Computed values

With ωB97M-V//r2SCAN+rVV10, we obtain for the reaction Al* + 3 F* + H(Me2amd)(g) → Al vacancy + AlF2(Me2amd)(g) + HF(g) (Me2amd = N,N'-dimethylacetamidinate) at a top Al atom (originally bonded to 5 F) on (11-20)-oriented α-AlF3 (1.39 nm² cell) (remark: r2SCAN+rVV10 missed its lab check on which materials etch) an overall reaction energy per atom removed of 3.66 eV.

Calculations on the reaction Ti* + 4 CH3COOH(g) → Ti vacancy holding 4 H + Ti(CH3COO)4(g) at a top Ti atom (originally bonded to 5 O) on clean rutile TiO2(110) surface (1.15 nm² cell) with RPBE//r2SCAN+rVV10 (remark: r2SCAN+rVV10 missed its lab check on which materials etch; sensitive to the slab's thickness) yield an overall reaction energy per atom removed of -0.13 eV.

With rev-vdW-DF2//r2SCAN+rVV10, we obtain for the reaction La* + 3 F* + 2 CH4(g) → La vacancy + LaF(CH3)2(g) + 2 HF(g) at a top La atom (originally bonded to 9 F) on LaF3(0001) facet (1.33 nm² cell) (remark: r2SCAN+rVV10 missed its lab check on which materials etch) an overall reaction energy per atom removed of 10.97 eV.

With r2SCAN+rVV10, we obtain for the reaction Hf* + 4 F* + 3 HCOOH(g) → Hf vacancy + HfF(HCOO)3(g) + 3 HF(g) at a top Hf atom (originally bonded to already come out onto the surface, 6.3 Å from its site, and has 6 F) on m-HfO2(-111) fluorinated to 18.3 F per nm² (in a rebuilt form of the surface, 1.31 nm² cell) (remark: this method missed its lab check on which materials etch; the surface has many rebuilt forms, and lower ones may exist; the surface is metastable, as it has a lower form) an overall reaction energy per atom removed of 3.23 eV.

Calculations on the reaction Mg* + 2 Cl* + 2 NH3(g) → Mg vacancy + Mg(NH2)2(g) + 2 HCl(g) at a top Mg atom (originally bonded to 5 Cl) on MgCl2(10-14) (1.56 nm² cell) with ωB97M-V//r2SCAN+rVV10 (remark: r2SCAN+rVV10 missed its lab check on which materials etch) yield an overall reaction energy per atom removed of 6.39 eV.

Calculations on the reaction Y* + 3 F* + SiCl4(g) → Y vacancy + YF2Cl(g) + SiFCl3(g) at a top Y atom (originally bonded to 8 F) on YF3(010) facet (1.66 nm² cell) with rev-vdW-DF2//r2SCAN+rVV10 (remark: r2SCAN+rVV10 missed its lab check on which materials etch) yield an overall reaction energy per atom removed of 5.19 eV.

With rev-vdW-DF2//r2SCAN+rVV10, we obtain for the etch reaction Mo(s) + 2 Hacac(g) → Mo(acac)2(g) + H2(g) of crystalline Mo (Im-3m) (remark: only r2SCAN+rVV10 has a lab check's verdict) an overall reaction energy per atom removed of 1.97 eV.

With HSE06-D3(BJ)//r2SCAN+rVV10, we obtain for the reaction Zn* + 2 F* + CO(g) → Zn vacancy + ZnF2(CO)(g) at a top Zn atom (originally bonded to 4 F and 1 O) on fluorinated (10-10) facet of wurtzite-phase ZnO carrying 11.9 F per square nanometre (1.34 nm² cell) (remark: not checked against measurements; the surface is metastable, as it has a lower form) an overall reaction energy per atom removed of 2.36 eV.